scandium silver germanide ScAgGe2 (space group P4/mmm) by r2SCAN → computed band-gap energy 0.0 eV
potassium lithium mercury chloride KLiHg2Cl6 (space group R-3) by HSE06 → computed band-gap energy 3.9 eV
RbSmP4O12 (space group C2/c) by HSE06 (remark: 4f levels left out) → computed band-gap energy 7.4 eV
actinium nickel tin oxide Ac2NiSnO6 (space group P2_1/c) by HSE06 → computed band-gap energy 4.3 eV
CoNiSi4 (space group R-3m) by r2SCAN → computed band-gap energy 0.0 eV
Zr2ON2 (space group P1) by HSE06 → computed band-gap energy 2.8 eV
LaMn3Cr4O12 (space group Im-3) by HSE06 → computed band-gap energy 3.3 eV
Cs2SnSb2S6 (space group P-3) by HSE06 → computed band-gap energy 2.0 eV
Li2PbSiSe4 (space group Cm) by r2SCAN → computed band-gap energy 2.0 eV
(H3O)Br·2H2O (space group P1) by r2SCAN+rVV10 → computed band-gap energy 4.5 eV
Sm(NH2SO3)3·2H2O (space group P-1) by HSE06 (remark: 4f levels left out) → computed band-gap energy 7.5 eV
strontium yttrium nickel oxide Sr3YNi2O8 (space group Amm2) by HSE06 → computed band-gap energy 0.0 eV
ZnGa2Te2S2 (space group C2) by HSE06 → computed band-gap energy 1.8 eV
BaHAsO4·H2O (space group Pbca) by HSE06 → computed band-gap energy 6.2 eV
MgHfIr2 (space group Fm-3m) by r2SCAN → computed band-gap energy 0.0 eV
barium cobalt manganese oxide Ba3CoMn2O9 (space group C2/m) by HSE06 → computed band-gap energy 2.8 eV
gadolinium indium chloride GdInCl6 (space group C2) by r2SCAN+rVV10 → computed band-gap energy 4.0 eV
MnInO3 (space group P63cm) by HSE06 → computed band-gap energy 2.5 eV
K2Ni(C4O2S2)2·2H2O (space group P21/c) by HSE06 → computed band-gap energy 2.6 eV
silver thorium bromide Ag2ThBr8 (space group C2/m) by HSE06 → computed band-gap energy 2.7 eV
Ce2I3Cl2 (space group C2/m) by HSE06 → computed band-gap energy 1.0 eV
Sr2CaPd3Bi4 (space group P-4m2) by r2SCAN+rVV10 → computed band-gap energy 0.0 eV
Co(NH3)6(SeCN)Cl2 (space group C2/m) by r2SCAN+rVV10 → computed band-gap energy 3.0 eV
La6O8Se (space group R-3) by HSE06 → computed band-gap energy 4.5 eV
manganese iron bromide MnFeBr6 (space group C2/c) by HSE06 → computed band-gap energy 1.2 eV
LaMg2Ge (space group P4/mmm) by r2SCAN → computed band-gap energy 0.0 eV
lanthanum yttrium phosphide La5YP6 (space group C2/m) by HSE06 → computed band-gap energy 0.1 eV
cadmium iridium sulfide CdIr2S4 (space group Fd-3m) by r2SCAN → computed band-gap energy 1.3 eV
Mn2OF2 (space group C2/c) by r2SCAN+U → computed band-gap energy 2.3 eV
AgAsO3 (space group R-3) by HSE06 → computed band-gap energy 2.2 eV
barium europium uranium oxide Ba2EuUO6 (space group P2_1/c) by HSE06 → computed band-gap energy 1.6 eV
francium uranium selenide Fr2USe4 (space group I4/mmm) by r2SCAN+rVV10 → computed band-gap energy 0.4 eV